DFT results

formula	method	density calculated in the random-phase approximation [g/cm3]	expt.
rhombohedral LaAlO3	derived from the RPA on the volume (on PBEsol's orbitals)	6.47	density = 6.51 g/cm³ (rhombohedral perovskite)